Calculated properties

At the DFT (r2SCAN) level, Rh₂HfSn in P6₃/mmc, no. 194 shows an E_form of -0.73 eV/atom. At the r2SCAN+rVV10 level, Cd₂Al₆Te₁₁ in C2, no. 5 shows a crystallographic density Dx of 4.84 g/cm3, a signed distance to the hull of all other phases (positive above) of 12 meV atom⁻¹ and a crystal binding energy relative to isolated atoms of 3.31 eV/atom. At the DFT (r2SCAN) level, Tb₂FeSi₂ in C2/m, no. 12 (remark: 4f moments left out) shows a net magnetization of 0.00 μB per atom. According to r2SCAN+rVV10, GdIn6GaSe20 in P2 has an E_form of -0.54 eV/atom.